Simulation summary

Ta at the fcc Cu Σ13(431)[-111] STGB (with 1.02 solute atoms per square nanometre) was studied in r2SCAN (remark: this method missed its lab check), where its segregation energy from its most stable site in bulk Cu (negative if bound) (most stable site) equals -0.81 eV. Zn diffusion along the coincidence interface of Cu(111) with Ta-terminated WC-type TaN(0001) (matched at 4:3 surface cells, rotated by 30°, TaN strained by -0.6% and -0.6%) was studied in PBEsol (remark: the same calculation in r2SCAN missed its lab check; an idealized interface), where its segregation energy from its most stable site in bulk Cu (negative if bound) equals -0.03 eV. Ge migration along the N-terminated Cu(111)/TiN(111) coincidence interface (commensurate 4:3 interface supercell, rotated 30°, TiN strained -2.4%/-2.4%) was studied in RPBE (remark: the same calculation in r2SCAN missed its lab check; an idealized interface), where its segregation energy from its most stable site in bulk Cu (negative if bound) equals 0.00 eV. Within PBEsol, Zn interface diffusion at the Cu(111) ∥ Ti(0001) CSL interface (4:3 coincidence cell, rotation angle 30°, Ti strained by -0.6% and -0.6%) (remark: the same calculation in r2SCAN missed its lab check; an idealized interface) is found to have a segregation energy from its most stable site in bulk Cu (negative if bound) of -0.02 eV. interfacial diffusion of Ru at the Cu(111)/β-Si3N4(0001) coincidence interface (commensurate 9:1 interface supercell, rotated 0°, Si3N4 strained -0.3%/-0.3%) was studied in RPBE (remark: the same calculation in r2SCAN missed its lab check; an idealized interface), where its segregation energy from its most stable site in bulk Cu (negative if bound) equals -0.38 eV.